{"compound": "LuRu3C", "space_group": "Pm-3m", "method": "DFT-r2SCAN", "ΔEf [eV atom⁻¹]": -0.28}
{"compound": "InVF6", "space_group": "Imma", "method": "r2SCAN+U", "ΔEf [eV atom⁻¹]": -2.98}
{"compound": "Ti4FeGeSb2", "space_group": "I4/mcm", "method": "DFT-r2SCAN", "ΔEf [eV atom⁻¹]": -0.55}
{"compound": "U2Se4S", "space_group": "P4_2/nmc", "method": "DFT-r2SCAN", "ΔEf [eV atom⁻¹]": -1.39}